GGA-PBEsol gives fluorite-type MgF₂ (space group Fm3̄m, No. 225) an energy relative to the rutile structure of 137.1 meV/atom.